Computed values

Formula  Space group  Theory  Remark  Result
NaTlZnS2  C2/m  PBEsol  -  speed of sound (shear waves, polycrystal) 1.389 km/s; Debye temperature derived from elastic moduli 162.2 K
tetragonal Cu3SbTe4  I-42m  PBEsol  without LO-TO splitting  highest phonon wavenumber at q = 0 (without LO–TO splitting) 187 cm^-1